NbV$_2$O$_6$ in P1, No. 1 | r²SCAN+U | distance to the next valence band of its spin: 0.00 eV
BaCoUS$_3$ in Cmcm, No. 63 | DFT-r2SCAN | volume: 23.1 Å³/atom
ZrAt$_2$ in P2$_1$/m, No. 11 | r²SCAN+rVV10 | nearest neighbours (Zr–At): 3.00 Å
SrYPd$_2$In$_4$ in Amm2, No. 38 | DFT-r2SCAN | mean Bader basin volume (Sr): 18.7 Å³ | mean Bader basin volume (Y): 17.9 Å³ | mean Bader basin volume (Pd): 24.1 Å³ | mean Bader basin volume (In): 25.2 Å³
MoFe$_4$Rh in F$\bar{4}$3m, No. 216 | r²SCAN + spin-orbit coupling | spin magnetisation: 1.41 T
LaAgMgFeO$_6$ in Pc, No. 7 | r²SCAN+U | electrons per atom (filled shells, Fe 3d): 5.6 | band centre from the valence band top (filled shells, Fe 3d): -5.43 eV | electrons per atom (filled shells, O 2p): 5.0 | band centre from the valence band top (filled shells, O 2p): -2.40 eV
YLiRb2At6 in No. 225 | r²SCAN+rVV10 | mean Bader basin volume (Rb): 35.2 Å³ | mean Bader basin volume (Li): 4.1 Å³ | mean Bader basin volume (Y): 16.3 Å³ | mean Bader basin volume (At): 59.4 Å³
Y$_3$Mg$_3$PdGe$_2$ in P$\bar{6}$2m, No. 189 | DFT-r2SCAN | interband ε2 (3 eV): 14 | interband ε2 (5 eV): 6.9
TiAu$_4$Zn$_5$ in P4/mmm, No. 123 | DFT-r2SCAN | states at the Fermi level: 0.28 per eV per atom
Nb2NiTe5 in Cmcm | r²SCAN+rVV10 | absorption of a small sphere in water (400 to 700 nm): 14 μm²/μm³ | absorption of a small sphere in water (700 to 1350 nm): 4.3 μm²/μm³
MnIr$_3$ in Cmmm, No. 65 | DFT-r2SCAN | states at the Fermi level per eV per atom of its element (Mn 3d): 0.59 | states at the Fermi level per eV per atom of its element (Ir 5d): 0.91
LaAgSeS in R$\bar{3}$m, No. 166 | r²SCAN+rVV10 | energy above hull: 41 meV/atom | cohesive energy: 4.85 eV/atom | density: 5.90 g/cm³
Mg17AgZn11 in Cm | DFT-r2SCAN | nearest neighbours (Zn–Zn): 2.57 Å | nearest neighbours (Ag–Zn): 2.65 Å | nearest neighbours (Mg–Ag): 2.80 Å | nearest neighbours (Mg–Zn): 2.80 Å | nearest neighbours (Mg–Mg): 2.95 Å
ScMg4Zn5 in P4/mmm | DFT-r2SCAN | colour CIELAB (L*): 88 | colour CIELAB (a*): 1 | colour CIELAB (b*): 3 | colour CIELAB (C*): 3
Rb$_2$Na$_{12}$Te$_7$ in P$\bar{6}$, No. 174 | r²SCAN+rVV10 | formation energy: -1.13 eV/atom
Na2MnSiO4 in Pc | r²SCAN+U shifted to the HSE06 gap | refractive index at long wavelengths: 1.61 | electronic permittivity: 2.58 | refractive index at 589 nm: 1.63 | birefringence at long wavelengths: 0.012 | birefringence at 589 nm: 0.013 | Abbe number: 45
Cs$_3$Ba$_2$NpSe$_6$ in C2/m, No. 12 | r²SCAN+rVV10 | sizes of spin moments (with spin-orbit coupling, Np): 2.42 μB
Y$_3$Rh$_3$Ga$_8$ in Immm, No. 71 | DFT-r2SCAN | elastic constant (C11): 185 GPa | elastic constant (C12): 72.4 GPa | elastic constant (C13): 67.2 GPa | elastic constant (C22): 157 GPa | elastic constant (C23): 73.4 GPa | elastic constant (C33): 177 GPa
Zr$_5$Si$_3$P in P6$_3$/mcm, No. 193 | DFT-r2SCAN | reflectance (450 nm): 48 % | reflectance (550 nm): 53 % | reflectance (633 nm): 51 % | reflectance (650 nm): 51 %
La$_2$Zn$_2$O$_5$ in Pnma, No. 62 | DFT-r2SCAN | mean Bader charge (La): 2.13 e | mean Bader charge (Zn): 1.27 e | mean Bader charge (O): -1.36 e
Pd$_{14}$AgSn in P4/mmm, No. 123 | DFT-r2SCAN | electrons per atom (filled shells, Pd 4d): 9.3 | band centre from the Fermi level (filled shells, Pd 4d): -2.44 eV | electrons per atom (filled shells, Ag 4d): 9.8 | band centre from the Fermi level (filled shells, Ag 4d): -4.22 eV | electrons per atom (filled shells, Sn 5s): 1.3 | band centre from the Fermi level (filled shells, Sn 5s): -8.25 eV
Sc$_2$Zr$_4$Ga$_3$C$_3$ in C2/c, No. 15 | DFT-r2SCAN | volume: 17.1 Å³/atom
Sc2RhAl3 in P63/mmc | DFT-r2SCAN | magnetisation: 0.037 T | spin polarisation at Fermi level: 20 %
AuAs in P4$_2$/mmc, No. 131 | DFT-r2SCAN | mean Bader charge (Au): -0.18 e | mean Bader charge (As): 0.18 e
ScHfZr4Si4 in P4/m | DFT-r2SCAN | nearest neighbours (Si–Si): 2.46 Å | nearest neighbours (Zr–Si): 2.77 Å | nearest neighbours (Hf–Si): 2.80 Å | nearest neighbours (Sc–Si): 2.81 Å
La2Co2Ge in C2/c | DFT-r2SCAN | largest spin moment within a sphere: 1.28 μB | mean spin splitting in the top 1 eV of filled states: 0.073 eV | mean spin splitting in the bottom 1 eV of empty states: 0.10 eV | largest spin polarisation of a current: 16 % | best other order less best altermagnet: 0.5 meV per magnetic atom
Sc$_3$ZrSn in P2$_1$/m, No. 11 | DFT-r2SCAN | states at the Fermi level: 0.68 per eV per atom
Sr2Au3P in Fmmm | DFT-r2SCAN | electrons per atom (filled shells, Au 5d): 9.8 | band centre from the Fermi level (filled shells, Au 5d): -4.86 eV | electrons per atom (filled shells, P 3p): 4.4 | band centre from the Fermi level (filled shells, P 3p): -3.26 eV
Ca$_6$Cr$_2$N$_6$H in R$\bar{3}$, No. 148 | DFT-r2SCAN | electron mass (in the ab plane): 3.5 m_e | electron mass (along c): 3.5 m_e
La2MnTaN5 in Cmc21 | DFT-r2SCAN | mean Bader charge (La): 1.91 e | mean Bader charge (Mn): 1.49 e | mean Bader charge (Ta): 2.45 e | mean Bader charge (N): -1.55 e
Ta$_2$Ni$_2$Ru in P4/mbm, No. 127 | DFT-r2SCAN | quadrupole coupling size (Ni): 33.1 MHz | highest NQR line (Ni): 17.1 MHz | field gradient Vzz (Ru): 4.95 ×10²¹ V/m² | field gradient's asymmetry (Ru): 0.00 | quadrupole coupling size (Ru): 55.0 MHz | highest NQR line (Ru): 16.5 MHz
TbPaGe2O8 in I-4m2 | DFT-r2SCAN | mean Bader charge (Tb): 2.28 e | mean Bader charge (Pa): 3.12 e | mean Bader charge (Ge): 2.47 e | mean Bader charge (O): -1.29 e